DFT results

LaAg8Te6 [R-3], Ag-site In (7-fold site), 1 in every 16 substituted | mBEEF | mean density of states in a window of roughly ±0.4 eV centred on EF: 0.154 states/eV per atom